{"compound": "an isolated pair of neutral Zr and Sn atoms", "system": "lowest electronic state found, relative to the separate atoms", "method": "scalar-relativistic r²SCAN", "remark": "not checked against measurements", "interaction energy (0.3 Å apart) [eV]": 11659.6, "interaction energy (0.35 Å apart) [eV]": 8009.2, "interaction energy (0.4 Å apart) [eV]": 5510.5, "interaction energy (0.45 Å apart) [eV]": 3919.5, "interaction energy (0.5 Å apart) [eV]": 2890.1, "interaction energy (0.6 Å apart) [eV]": 1672.0}